Computed values

- P1 Pd1 Sc1 in P2$_1$/m: DFT-r2SCAN mean Bader charge (Sc) 1.63 e, mean Bader charge (Pd) -0.49 e, mean Bader charge (P) -1.14 e
- Gd1 Rh1 Si1 in Pnma: DFT-r2SCAN formation energy -1.03 eV per atom
- F12 Fr2 Li1 Mn3 in R$\bar{3}$: r2SCAN+U energy above hull 0.0 meV/atom, density 4.98 g/cm³, formation energy with spin-orbit coupling -2.963 eV/atom
- Al2 Ca1 Ga1 Pt1 in I4mm: DFT-r2SCAN states at the Fermi level 0.37 per eV per atom
- SrMg2Au2In in P-3m1: DFT-r2SCAN field gradient Vzz (Sr) -1.45 ×10²¹ V/m², field gradient's asymmetry (Sr) 0.00, quadrupole coupling size (Sr) 10.7 MHz, highest NQR line (Sr) 1.78 MHz, field gradient Vzz (Mg) 1.55 ×10²¹ V/m², field gradient's asymmetry (Mg) 0.00
- Cs1 Fe1 Lu1 S3 in Cmcm: r2SCAN+rVV10 mean Bader charge (Cs) 0.82 e, mean Bader charge (Lu) 1.95 e, mean Bader charge (Fe) 0.97 e, mean Bader charge (S) -1.25 e
- Mo2 Pt5 Rh2 in C2/m: DFT-r2SCAN nearest neighbours (Rh–Pt) 2.70 Å, nearest neighbours (Pt–Pt) 2.71 Å, nearest neighbours (Mo–Pt) 2.72 Å
- Mg1 Sc2 Zr3 in Cmcm: DFT-r2SCAN electrons per atom (filled shells, Sc 3d) 1.8, band centre from the Fermi level (filled shells, Sc 3d) -1.05 eV, electrons per atom (filled shells, Zr 4d) 3.2, band centre from the Fermi level (filled shells, Zr 4d) -1.25 eV
- C$_{20}$H$_{14}$F$_2$O$_3$ in P$\bar{1}$: r2SCAN+rVV10 distance to the next valence band 0.02 eV
- Mn1 Pd1 Pt1 Sc1 in Pmmm: DFT-r2SCAN field gradient Vzz (Sc) 1.56 ×10²¹ V/m², field gradient's asymmetry (Sc) 0.47, quadrupole coupling size (Sc) 8.31 MHz, highest NQR line (Sc) 1.74 MHz, field gradient Vzz (Mn) 1.92 ×10²¹ V/m², field gradient's asymmetry (Mn) 0.79
- Cs3 In1 S3 in C2/m: r2SCAN+rVV10 theoretical band gap 2.86 eV
- Ag2 Mg1 Sr1 Zn2 in P$\bar{3}$m1: DFT-r2SCAN interband ε2 (3 eV) 9.6, interband ε2 (5 eV) 3.0
- Ta5FeRu4 in P4/mmm: DFT-r2SCAN sizes of spin moments (with spin-orbit coupling, Fe) 1.99 μB, net spin moment (with spin-orbit coupling) 1.26 μB per formula unit
- La1 Mg6 Sc1 in P4/mmm: DFT-r2SCAN shear modulus 29.2 GPa, Young's modulus 70.8 GPa, Poisson ratio 0.21, density 2.79 g/cm³, hydrostatic bulk modulus 40.8 GPa, universal anisotropy index 1.4
- I8 In2 Ru1 in C2/m: DFT-HSE06 theoretical band gap 1.99 eV
- Sc3Fe2RhGe3 in Amm2: DFT-r2SCAN field gradient Vzz (Fe) 5.97 ×10²¹ V/m², field gradient's asymmetry (Fe) 0.41, field gradient Vzz (Rh) -3.35 ×10²¹ V/m², field gradient's asymmetry (Rh) 0.96
- H4 O4 P2 Ra1 in Ccce: r2SCAN+rVV10 electron mass (along b) 0.58 m_e, electron mass (along c) 0.61 m_e, electron mass (along a) 0.79 m_e
- Cu1 Mg5 Rh1 in Cmcm: DFT-r2SCAN states at the Fermi level per eV per atom of its element (Rh 4d) 0.37, states at the Fermi level per eV per atom of its element (Cu 3d) 0.042
- AgMgPt2O6 in Cmmm: DFT-r2SCAN elastic constant (C44) 2.9 GPa, elastic constant (C55) 61.1 GPa, elastic constant (C66) 75.2 GPa
- Ni1 O6 Ru1 Y2 in P2$_1$/c: DFT-HSE06 theoretical band gap 1.83 eV
- NaLi2PuCl6 in R3: r2SCAN+U electrons per atom (filled shells, Pu 6d) 1.8, electrons per atom (filled shells, Pu 5f) 5.2, band centre from the valence band top (filled shells, Pu 5f) -0.55 eV, electrons per atom (filled shells, Cl 3p) 5.5, band centre from the valence band top (filled shells, Cl 3p) -2.70 eV
- Bi2 Mg1 O6 Ti1 in P1: DFT-r2SCAN shear modulus 35.8 GPa, Young's modulus 89.7 GPa, Poisson ratio 0.25, density 7.12 g/cm³, hydrostatic bulk modulus 48.7 GPa, universal anisotropy index 2.7
- Ba2 S1 Si1 in Cmcm: r2SCAN+rVV10 elastic constant (C11) 76.5 GPa, elastic constant (C12) 30.2 GPa, elastic constant (C13) 27.9 GPa, elastic constant (C22) 57.8 GPa, elastic constant (C23) 17.0 GPa, elastic constant (C33) 70.5 GPa
- C$_{14}$H$_{14}$ClNO$_6$ in P$\bar{1}$: r2SCAN+rVV10 electron density of states mass 7.1 m_e, effective density of conduction states at 300 K 4.7e+20 per cm³, distance to the next conduction band 0.01 eV, hole mass 16 m_e, hole density of states mass 8.1 m_e, effective density of valence states at 300 K 5.8e+20 per cm³
- ordered Mg$_{0.5}$Cd$_{0.5}$Se in P$\bar{4}$m2: r2SCAN+rVV10 gap slope with pressure 61.7 meV/GPa, theoretical gap slope with log volume -3.22 eV, theoretical least direct gap slope with log volume -3.22 eV, hydrostatic bulk modulus 52.2 GPa
- Ag1 F9 Na2 Rb3 in C2/m: DFT-r2SCAN states at the Fermi level 0.58 per eV per atom
- Br6 Cl2 Mn1 Na6 in Fm$\bar{3}$m: r2SCAN+U+rVV10 largest spin moment within a sphere 4.58 μB
- Al2 Cu5 Fe1 in P4/mmm: DFT-r2SCAN mean Bader charge (Fe) -0.15 e, mean Bader charge (Cu) -0.60 e, mean Bader charge (Al) 1.58 e
- Cu1 Mo1 Pd2 in P4/mmm: DFT-r2SCAN mean Bader charge (Mo) 0.72 e, mean Bader charge (Pd) -0.44 e, mean Bader charge (Cu) 0.17 e
- Sb1 Se1 Th1 in P4/nmm: DFT-HSE06 theoretical band gap with spin-orbit coupling 0.00 eV
- Ba1 F8 Lu2 in C2/m: DFT-r2SCAN theoretical least direct gap 7.75 eV
- Bi1 Ni2 O6 Y1 in R3: r2SCAN+U elastic constant (C11) 259 GPa, elastic constant (C12) 133 GPa, elastic constant (C13) 101 GPa, elastic constant (C33) 186 GPa, elastic constant (C44) 76.6 GPa, elastic constant (C14) -5.2 GPa